{"formula": "ZrHfO4", "sg": "#7", "case": "Ta-for-Hf substitution complexed with an Y-for-Hf substitution, polar orthorhombic phase, Hf and Zr in alternate (001) planes, charge +1, spin 1/2, about C1 symmetry, nucleus: Hf with 7 O at 2.03 to 2.22 Å, 2.21 Å from the atom with the most spin", "xc": "HSE06", "remark": "a lower, rearranged state exists", "Voronoi atomic spin population ρ [electrons]": -0.018, "s-projected spin magnetization within the atom's PAW sphere [electrons]": -0.001, "p-projected spin magnetization within the atom's PAW sphere [electrons]": -0.001, "d-projected spin magnetization within the atom's PAW sphere [electrons]": -0.017}
{"formula": "Ru(acac)3* → Ru(acac)2* + acac* on CO-modified Ru(0001) (CO coverage 5.7 nm⁻²)", "case": "1.59 nm² cell, acac: acetylacetonate", "xc": "optB88-vdW//rev-vdW-DF2", "remark": "the same calculation in rev-vdW-DF2 missed its lab check on clean surfaces' barriers; the path may rise further; only an estimate, as no saddle converged", "activation energy (Ea) relative to the adsorbed reactant state [eV]": 0.96}
{"formula": "germanium dangling bond with three silicon neighbors near the interface between SiO2 and relaxed Si0.75Ge0.25(001)", "case": "0.5 Å into the Si0.75Ge0.25 from interface 2, total charge 0, reaction: Ge• + H2O → Ge-OH + H", "xc": "r2SCAN+rVV10", "remark": "one path at one site in one model; the released atom ends up bonded, not free; an end point may not be fully relaxed; the products have a lower arrangement; not checked against measurements", "back-reaction barrier, Eb,rev [eV]": 0.53, "reaction energy, ΔE [eV]": 1.25}
{"formula": "atomic Si adsorbed on Co/Si-terminated CoSi(100) precovered with 6.8 N per nm²", "case": "cell cross-section 1.17 nm^2", "xc": "rev-vdW-DF2", "remark": "the surface itself rearranges; the layer rearranges into a lower form than its reference; the layer has a lower arrangement that the search missed; may include a further rebuilding of the surface", "total net Bader charge summed over the adsorbate atoms [e]": 0.46, "ΔWF on adsorption [eV]": -0.08, "largest harmonic frequency of the adsorbed species [cm^-1]": 319}
{"formula": "amorphous multicomponent oxide with In, Ga and Zn cations in a mole ratio of 2:1:2", "case": "In atom (neighbours O at 2.00, 2.06, 2.14, 2.19 and 2.33 Å; nearest metal Zn at 2.84 Å; 2.23 Å from the defect) at an O vacancy (charge +2; the missing O was bonded to 2 In and 1 Ga; nearest metals Ga at 2.0 Å, In at 2.2 Å, In at 2.5 Å, Ga at 3.3 Å and Zn at 3.6 Å)", "xc": "LAK on r2SCAN geometries", "remark": "such values missed their lab check, which had only other elements; a learned potential made the glass; includes a lasting rearrangement of the glass", "¹¹⁵In nuclear quadrupole coupling constant (C_Q) [MHz]": -349, "EFG tensor asymmetry": 0.25}
{"formula": "C in-diffusion at Sc-terminated ScSi(010)", "case": "b > a > c, C at 1.7 atoms per nm², from the best surface site into the best site within the top 2.15 Å", "xc": "RPBE + harmonic transition-state theory on rescaled rev-vdW-DF2 geometries and vibrations", "remark": "not checked against measurements; run without spin, though it may be magnetic", "decimal logarithm of the rate constant k in reciprocal seconds at 200 °C": 4.8, "decimal logarithm of the rate constant k in reciprocal seconds at 300 °C": 6.3, "decimal logarithm of the rate constant k in reciprocal seconds at 400 °C": 7.3}
{"formula": "bond-breaking step that turns adsorbed NH2 into adsorbed NH plus hydrogen adatom on Si/Ti-terminated Ti5Si3(0001)", "xc": "rev-vdW-DF2", "remark": "this method missed its lab check; the program warned about an electronic state", "activation energy (Ea) relative to the adsorbed reactant state [eV]": 0.42}
{"formula": "4H-SiC", "case": "Cl-for-C substitution complexed with a vanadium-for-Si substitution, most favourable atomic arrangement for each defect charge", "xc": "HSE06", "remark": "the spin is unsure; not checked against measurements", "(2+/+) level relative to the valence band maximum [eV]": 2.18, "d(ET − EV)/dp, +2/+1 level [meV/GPa]": 9, "d[EC − ε(+2/+1)]/dP [meV/GPa]": -6}
{"formula": "O interstitial adjacent to the Ga-terminated GaAs(001)/Al2O3 interface", "case": "0.7 Å into the GaAs from interface 2, the lower cation-terminated (001) face of GaAs against Al2O3, bonded to 4 Al at charge 0, bonded to 2 Al at charge -2", "xc": "HISS", "remark": "one site in one model; shallow levels aren't counted; the defect moves or rebonds away from this site; its depth differs with its charge", "stable charge state at the VBM of GaAs [e]": 0.00, "stable defect charge state at EF = EC of GaAs [e]": -2}
{"formula": "alpha-quartz SiO2", "sg": "#154", "case": "C-for-Si substitution complexed with interstitial F, total spin moment of 0 μB in the +1 charge state and 1 μB in the 0 charge state", "xc": "DD-r2SCAN", "remark": "the same atoms are lower as another defect; a lower electronic state was found; it has rearranged away from the named sites; such values missed their lab check", "vertical emission energy for radiative capture of an electron by the defect in charge state +1 [eV]": 1.49, "vertical photoionisation energy for hole release from charge state +1 [eV]": 9.09}
{"formula": "interstitial F in the Nb(110) subsurface", "case": "areal fluorine concentration 1.6 nm⁻², lowest-energy configuration with the atom in the first 2.15 Å below the surface", "xc": "rev-vdW-DF2", "lowest of the three vibrational frequencies of F (host atoms fixed) [cm^-1]": 178, "vibrational wavenumber of F in the frozen host (intermediate mode of three) [cm^-1]": 202, "highest of the three F normal-mode frequencies in a rigid host [cm^-1]": 578}
{"formula": "bond-breaking step that turns adsorbed CH3N(CH3)CH2CH into adsorbed CH3N(CH3)CHCH plus hydrogen adatom on Co/Si-terminated CoSi2(110)", "xc": "harmonic transition-state theory on optB88-vdW//rev-vdW-DF2", "remark": "the same calculation in rev-vdW-DF2 missed its lab check on barriers", "decadic logarithm of the forward rate coefficient in s⁻¹ at 200 °C": 5.2, "decadic logarithm of the forward rate coefficient in s⁻¹ at 300 °C": 6.6, "decadic logarithm of the forward rate coefficient in s⁻¹ at 400 °C": 7.6, "base-10 logarithm of the per-site reverse rate constant in s⁻¹ at 300 °C and unit coverages": 6.1}